| compound | system | method | remark | result |
|---|---|---|---|---|
| N dangling bond (backed by three Al) near the interface of Al2O3 on Al0.25Ga0.75N(0001) | 1.1 Å into the Al0.25Ga0.75N from interface 2, the N face, (000-1), of Al0.25Ga0.75N against Al2O3, total charge 0, reaction: N-H + H′2 → N-H′ + HH′ | HSE06 | one path at one site in one model; not checked against measurements | energy of the initial state relative to the neutral passivated site alone and H2 in the gas 1.00 eV; energy of the transition state relative to the neutral passivated site alone and H2 in the gas 3.03 eV; energy of the final state relative to the neutral passivated site alone and H2 in the gas 1.00 eV |
| a Ga dangling bond (backed by three N) near the interface of Al2SiO5 on GaN(0001) | 0.9 Å into the GaN from interface 1, the Ga face, (0001), of GaN against Al2SiO5, total charge 0, reaction: Ga-H + H′2 → Ga-H′ + HH′ | RPBE | one path at one site in one model; not checked against measurements | energy of the initial state relative to the neutral passivated site alone and H2 in the gas 1.33 eV; energy of the transition state relative to the neutral passivated site alone and H2 in the gas 2.26 eV; energy of the final state relative to the neutral passivated site alone and H2 in the gas 1.62 eV |
| AsGaIn≡As• near Al2O3 on As-terminated In0.5Ga0.5As(001) | 1.4 Å into the In0.5Ga0.5As from interface 2, the lower As-terminated (001) face of In0.5Ga0.5As against Al2O3, total charge 0, reaction: As-H + H′2 → As-H′ + HH′ | HSE06 | one path at one site in one model; an end point may not be fully relaxed; the path dips below its start; not checked against measurements | energy of the initial state relative to the neutral passivated site alone and H2 in the gas 0.21 eV |